Calculated properties

Compound & Space group & Case & Method & Remark & Result \\
\hline
fluorinated monoclinic ZrO$_{2}$(-111) surface at a F coverage of 18.0 nm⁻² & - & reaction Zr(hfac)* + F* + Hhfac(g) → Zr(hfac)2* + HF(g) at a top Zr atom (originally bonded to 6 F; already out on the surface, 6.4 Å from its lattice site), rebuilt surface geometry, in-plane cell area 1.33 nm² & RPBE//r2SCAN+rVV10 & not checked against measurements; crowded by its periodic images; the last uptake includes an O atom's return to its site; the surface has many rebuilt forms, and lower ones may exist; the surface is metastable, as it has a lower form & reaction energy of the ligand's uptake 0.08 eV \\
rutile TiO$_{2}$ & P4$_{2}$/mnm & substitutional Tc on the Ti site, spin magnetic moments of 3 and 2 μB in charge states 0 and -1, respectively & HSE06 hybrid DFT & depends on the cell's size; the host also self-traps holes; from an extrapolated curve; such barriers missed their lab check, and real ones can be far lower & Marcus activation energy for hole capture by the defect in charge state -1 1.25 eV \\
amorphous indium gallium zinc oxide with an atomic ratio of In:Ga:Zn = 1:2:1 & - & O atom (bonded to 3 Ga at 1.86 to 1.92 Å), defect-free, melt-quenched sample 6 & LAK on r2SCAN geometries & such values missed their lab check; a learned potential made the glass & electric quadrupole coupling constant C_Q of the O-17 nucleus 5.84 MHz \\
wurtzite AlN & - & substitutional Ti on the Al site adjacent to substitutional Ge on the Al site, charge -1, spin 1/2, about Cs symmetry, nucleus: Al with 4 N at 1.88 to 1.90 Å, 3.05 Å from the atom with the most spin, mean of 2 alike & PBEsol on HSE06 geometries & - & ²⁷Al C$_{Q}$ 2.26 MHz; ∫(ρ↑ − ρ↓) dV over the atom's Voronoi cell 0.012 electrons \\
adsorbate-free Cu(111) & - & reaction Co(C5H5)(CO)* → Co(C5H5)* + CO* (further dissociation; following CoCp(CO)2 → Co(C5H5)(CO)* + CO*; the grafted Co is bonded to three Cu of the surface), 0.88 nm² simulation cell & r2SCAN+rVV10 & - & ZPE contribution to the activation energy -0.05 eV; ZPE(final state) − ZPE(initial state) -0.05 eV \\
ZnInGaO$_{4}$ & R3m & substitutional W on the In site, ordered cell, defect charge +2, 1 unpaired e⁻, free-carrier scattering omitted, n$_{d}$ = 1e20 cm⁻³, isotropic average & PBEsol (partly with r2SCAN force constants) + T-matrix and Boltzmann transport & the same calculation in r2SCAN missed its lab check on dopants that give free carriers; the defect's scattering is probably a little low; leaves out scattering by the defect's spin or reorientation; the change in the bonds probably reaches beyond the atoms calculated; the real, disordered material conducts heat much less well; sensitive to a small gap between the defect's levels & lattice thermal conductivity (LTC) at T = 200 K 25.9 W/mK; lattice thermal conductivity (LTC) at T = 400 K 12.5 W/mK; lattice thermal conductivity (LTC) at T = 600 K 8.43 W/mK \\
NbAl$_{3}$ & I4/mmm & vacancy-mediated migration of Ru, initial configuration Ru on Al site plus V(Al), ground-state pair has Ru shifted to the Nb site & r2SCAN meta-GGA & not checked against measurements; the host rearranges differently round the pair and the lone vacancy & E$_{b}$(solute–vacancy), with E$_{b}$ > 0 for attraction 0.04 eV \\
sapphire (Al$_{2}$O$_{3}$) & - & substitutional Hg on the Al site, charge 0, spin 1/2, about C1 symmetry, nucleus: Hg with 6 O at 2.05 to 2.31 Å, part of the defect, 2.2 Å from the atom with the most spin & HSE06 hybrid DFT & the isotropic part lacks core polarization & smallest-magnitude principal value of the ¹⁹⁹Hg hyperfine tensor -1162 MHz; Hg-199 hyperfine principal value with the intermediate modulus -1527 MHz; ¹⁹⁹Hg principal hyperfine constant A$_{3}$ (largest in magnitude) -1656 MHz \\
bare monoclinic-phase HfO$_{2}$ (-111) substrate & - & N atom (in C4H12HfN2; bonded to 2 C and Hf, and to Hf of the surface) of the adsorbed product of the step Hf(NMe2)3* → Hf(NMe2)2* + NMe2* (earlier: Hf(NMe2)4 dissociates at its bond to NMe2), adsorption density 0.76 nm⁻² & r2SCAN ΔSCF on r2SCAN+rVV10 geometries & its lab check passed, but had no case like this; the product may have lower forms & N 1s binding energy (referenced to the vacuum level of the adsorbate-free surface, calibrated to one measured line) 403.22 eV \\
amorphous GeSe2 & - & one He atom, at one cell's bottleneck, centred 2.21 Å from the nearest atom of the undisturbed glass, closest contact He to Se 2.81 Å & rev-vdW-DF2 on r2SCAN+rVV10 geometries & not checked against measurements; a learned potential made the glass & permeation barrier (highest point on the lowest-barrier path through the glass, relative to the free gas) 0.35 eV; diffusion activation energy E$_{D}$ (maximum along the most favourable pathway through the glass, measured from the most stable site) 0.39 eV \\
non-crystalline SiC hydrogenated to 42 at.% H (cell formula Si$_{40}$C$_{44}$H$_{60}$) & - & reaction Si-CH3 + HBr → Si-Br + CH4 of one molecule with one Si-CH3 bond, at one 1.89 Å Si–C bond chosen for a low-energy product, with the attacked Si bonded to 4 C and the leaving C bonded to 3 H and 1 Si at 104°, 109° and 122° to the bond & r2SCAN+rVV10 & this method missed its lab check on reaction energies; the glass is a bond-switching model & free energy change of the reaction at 25 °C with the by-product evolved as gas and every gaseous species at 1 bar -1.24 eV; free energy change of the reaction at 400 °C with the by-product evolved as gas and every gaseous species at 1 bar -1.21 eV; free energy change of the reaction at 900 °C with the by-product evolved as gas and every gaseous species at 1 bar -1.14 eV \\
monoclinic Ga$_{2}$O$_{3}$ & - & substitutional vanadium on the Ga site, Ga site, CN = 6 (O), d$_{avg}$ = 2.00 Å, M = 0 μB (q = +2), 1 μB (q = +1), metastable at q = +2 & r2SCAN + one-dimensional multiphonon theory with HSE06 coupling & from an extrapolated curve; other routes probably dominate; depends on where the coupling is taken; such values missed their lab check badly, and real capture can be far faster & direct multiphonon electron capture cross-section at 300 K, charge state +2 7.5e-20 cm² \\
reaction AlH3(N(CH3)3)* → AlH3* + N(CH3)3* on Ir(111) precovered with 2.5 Me-amd per nm² & - & 1.61 nm² cell, Me-amd: N,N'-dimethylacetamidinate & r2SCAN+rVV10//rev-vdW-DF2 & the same calculation in rev-vdW-DF2 missed its lab check on clean surfaces' barriers; it may split as it lands; the barrier may be too high, as the path starts above the reactants' lowest state & E$_{a}$ from the adsorbed reactant 1.64 eV \\
(101) surface of α-cristobalite SiO$_{2}$ with a single-silanol density of 4.9 nm⁻² & - & N atom (in ClH2NOV; bonded to 2 H and V; donating an H bond to O) of the adsorbed product of the step O-VOCl2* + NH3 → O-VOCl(NH2)* + HCl (earlier: VOCl3 binds at O-H and loses Cl as HCl), adsorption density 0.61 nm⁻² & PBEsol ΔSCF on r2SCAN+rVV10 geometries & its lab check passed, but had no case like this; the product may have lower forms & N 1s binding energy (referenced to the vacuum level of the adsorbate-free surface, calibrated to one measured line) 404.16 eV \\
amorphous indium gallium zinc oxide with an atomic ratio of In:Ga:Zn = 1:3:2 & - & O atom (neighbours Ga at 1.79 Å (which has 4 O), Ga at 1.96 Å (5 O), In at 2.33 Å (4 O); 3.23 Å from the defect) at an O vacancy with one H 2.5 Å away (charge -1; as H on metal; the missing O was bonded to 2 In, 1 Ga and 1 Zn; the metals nearest to the vacant site are In at 1.8 Å, In at 1.9 Å, Ga at 2.3 Å, Zn at 2.5 Å and Zn at 3.7 Å) & HSE06 ΔSCF on r2SCAN geometries & not checked against measurements; a learned potential made the glass; metals trap two of the electrons, and in HSE06 such forms are almost never as stable as charge +1; without the cell's charged background, about 0.2 eV higher per unit of positive charge & O 1s core-level shift (CLS) from the mean O binding energy in the pristine film -0.50 eV \\
amorphous indium gallium zinc oxide with an atomic ratio of In:Ga:Zn = 1:4:1 & - & O atom (bonded to 3 Ga at 1.82 to 1.98 Å), defect-free, melt-quenched sample 3 & r2SCAN with semicore states & such values missed their lab check; a learned potential made the glass & electric quadrupole coupling constant C_Q of the O-17 nucleus 5.01 MHz \\
Os$_{2}$Al$_{3}$ & I4/mmm & free-standing [100] nanowire (d = 1.5 nm), 40-atom Al$_{24}$Os$_{16}$ repeat unit & r2SCAN meta-GGA & magnetic here, unlike the bulk, perhaps spuriously & mean relative bond-length change Δd/d$_{0}$ on relaxing the ideal bulk-truncated structure -0.8 %; largest center-to-center distance between atoms across the nanowire 14.5 Å \\
NH$_{2}$- and NH-covered beta-phase Si$_{3}$N$_{4}$(0001) (6.0 and 6.0 per nm², respectively) & - & surface N atom (bonded to H and Si, and to Si of the adsorbate; accepting an H bond from N, donating an H bond to N; level with the adsorbate-free surface's top heavy atom) beside the adsorbed product of the step N-SiH2(NHtBu)* + NH2 → N-SiH(NH2)(NHtBu)* + H (earlier: SiH2(NHtBu)2 binds at N-H and loses NHtBu as tBuNH2), adsorption density 0.67 nm⁻² & PBEsol ΔSCF on r2SCAN+rVV10 geometries & its lab check passed, but had no case like this; the product may have lower forms & N 1s binding energy (referenced to the vacuum level of the adsorbate-free surface, calibrated to one measured line) 401.28 eV; XPS chemical shift of N 1s from the substrate component 0.73 eV \\
*CH$_{3}$CCH$_{3}$ → *CH$_{3}$CCH$_{2}$ + *H on Ni$_{2}$Al$_{3}$(10-11) (Al-terminated) & - & - & harmonic transition-state theory on optB88-vdW//rev-vdW-DF2 & the same calculation in rev-vdW-DF2 missed its lab check on barriers & log10 k$_{f}$(200 °C) in s⁻¹ 3.2; log10 k$_{f}$(300 °C) in s⁻¹ 5.0; log10 k$_{f}$(400 °C) in s⁻¹ 6.2; log10 k$_{b}$ (s⁻¹ per site, unit coverages) at 300 °C 4.1 \\
MoSe$_{2}$ (N = 5) in the AbA–CaC–BcB–CaC–AbA stacking order & - & stacking sequence read from the bottom up, capital letters denote anions & optB86b-vdW & not checked against measurements; sensitive to the choice of valence shells & Δz between the facing atomic planes of layers 1 and 2 (bottom layer = 1) 3.167 Å; Δz between the facing atomic planes of layers 2 and 3 (bottom layer = 1) 3.169 Å; Δz between the facing atomic planes of layers 3 and 4 (bottom layer = 1) 3.169 Å; Δz between the facing atomic planes of layers 4 and 5 (bottom layer = 1) 3.167 Å \\
initially bare α-MoO3(010), after replacing 5.4 O per nm² by S & - & reaction O(surface) + 1/2 S2(g) → S(surface) + 1/2 O2(g), in-plane supercell area: 1.29 nm2 & r2SCAN+rVV10 & not checked against measurements; the slab may be too thin & ΔE$_{r}$ averaged over coverage from 0 to this value 1.54 eV \\
a-In-Zn-O (cation ratio In:Zn = 2:1) & - & O atom (bonded to 2 In and 2 Zn; 2.88 Å from the defect) at interstitial H (charge -1; as a hydroxyl; nearest metals Zn at 2.4 Å, Zn at 2.5 Å, Zn at 2.5 Å, Zn at 2.6 Å and In at 3.0 Å) & LAK on r2SCAN geometries & such values missed their lab check; a learned potential made the glass; it may ionize in a larger cell; metals trap two of the electrons, and in HSE06 such forms are almost never as stable as charge +1 & electric quadrupole coupling constant C_Q of the O-17 nucleus -2.33 MHz \\
wurtzite AlN with Mg on 16.7% of the cation sites and Hf on 16.7% of the cation sites & - & (0001) film at +2% biaxial strain, one quasi-random Al32Mg8Hf8N48 cell, uniform polarization reversal through the layered hexagonal structure & DFT-LDA & not checked against measurements & ΔE$_{sw}$ (switching barrier) 102.4 meV per formula unit; energy of the polarization-reversed state with respect to the starting state, for a fixed dopant arrangement -6.7 meV per formula unit; spontaneous polarization P$_{s}$ (half the switched charge along c) 101.1 μC/cm² \\
a 4-atom Bi cluster on Si(111), with one CH3 on each top Si atom & - & lowest form found, unreacted with the surface & r2SCAN+rVV10 & this method missed its lab check & per-atom dissociation energy of the supported cluster into isolated adatoms 1.91 eV; energy to remove one atom from the cluster as an isolated adatom 3.32 eV; binding energy per atom relative to free atoms (positive = bound) 2.07 eV; energy required to break up into separate 2- and 2-atom clusters on the surface 3.27 eV \\